DFT results

TeS2 [C2], carriers: electrons by PBEsol, with the gap widened to HSE06's -> electronic permittivity with the gap widened to HSE06's 8.6, static permittivity with the gap widened to HSE06's 10.9